crystal; case; theory; remark; result
amorphous Al2O3 bearing 7.2 fluorine atoms per square nanometer; F atom (bonded to 2 Al of the surface) of reacted XeF2 (split into Xe (with no bond to the surface) and 2 × F (on Al)), coverage 0.90 per nm²; HSE06 ΔSCF on r2SCAN+rVV10 geometries; "its lab check passed, but had no case like this; one small patch, and a learned potential made the glass; the surface is metastable, as it has a lower form; other products may be lower"; F 1s core-level binding energy (CLBE, from the surface's pre-adsorption vacuum level, aligned to one measured peak) 694.90 eV
pristine CoSi2(111) terminated by a complete Si–Co–Si triple layer; "F atom (bonded to Si; one of 2 alike) of intact adsorbed SiF2, coverage 0.91 per nm²"; PBEsol ΔSCF on r2SCAN+rVV10 geometries; its lab check passed, but had no case like this; F 1s binding energy (referenced to the Fermi level, calibrated to one measured line) 685.68 eV
bare amorphous InGaZnO4 substrate; "F atom (in a molecule with no bond to the surface; bonded to C; one of 3 alike) of intact adsorbed CHF3, coverage 0.86 per nm²"; PBEsol ΔSCF on r2SCAN+rVV10 geometries; "its lab check passed, but had no case like this; one small patch, and a learned potential made the glass"; F 1s core-level binding energy (CLBE, from the surface's pre-adsorption vacuum level, aligned to one measured peak) 694.04 eV
Si(100)-(2×1):H,OH with one of each on every dimer and all OH along the same edge of the row; "F atom (bonded to B; one of 3 alike) of intact adsorbed BF3, coverage 0.85 per nm²"; HSE06 ΔSCF on r2SCAN+rVV10 geometries; its lab check passed, but had no case like this; F 1s core-level binding energy (CLBE, from the surface's pre-adsorption vacuum level, aligned to one measured peak) 690.43 eV